ScCu$_5$ (P6/mmm, no. 191) / DFT-r2SCAN / volume 13.7 Å³ per atom
Cs2CoCl4F2 (I4/mmm) / DFT-HSE06 (remark: doubtful: the cell isn't fully relaxed) / formation energy -1.60 eV per atom